With HSEsol, we obtain for a neutral vacancy on the Co sublattice (V_Co) in Co1 Ir1 La1 Si2 in I-4m2 (25-atom cell) an electronic DOS in a window of about ±0.4 eV centered on the Fermi energy of 0.313 states/eV per atom.
Calculations on Si replacing Ge (Si_Ge) (9-fold site) in Ba1 Ge4 Pd6 in P-6m2 (1 in 12) with DFT-HSE06 yield an electronic DOS in a window of about ±0.4 eV centered on the Fermi energy of 0.343 states/eV per atom.
Calculations on Y replacing Sc (Y_Sc) (5-fold site) in Sc2 Te1 in I4/mmm (1 in 20) with DFT-r2SCAN yield an electronic DOS in a window of about ±0.4 eV centered on the Fermi energy of 0.850 states/eV per atom.
With DFT-PBEsol, we obtain for a neutral Mn-on-Cr antisite (next to 4 Cr and 4 Mn) in TiCr2Mn in F-43m (32-atom cell) an electronic DOS in a window of about ±0.4 eV centered on the Fermi energy of 0.707 states/eV per atom.
Calculations on Ge2 Rh4 Y1 in P42/mnm with optB88-vdW yield an electronic DOS in a window of about ±0.4 eV centered on the Fermi energy of 0.690 states/eV per atom.
With r2SCAN-L, we obtain for a neutral In antisite on the Au site (In_Au) in Ag2 Au1 In1 in P-3m1 (36-atom cell) (remark: doubtful) an electronic DOS in a window of about ±0.4 eV centered on the Fermi energy of 0.321 states/eV per atom.
With DFT (LDA), we obtain for Mn replacing Rh (Mn_Rh) in CsCl-type RhIn (1 in 16) an electronic DOS in a window of about ±0.4 eV centered on the Fermi energy of 0.467 states/eV per atom.
With DFT-r2SCAN, we obtain for Cd replacing Zn (Cd_Zn) (next to 3 Pt and 5 Zn) in Ca3 Pt4 Zn7 in P-1 (1 in 14) an electronic DOS in a window of about ±0.4 eV centered on the Fermi energy of 0.360 states/eV per atom.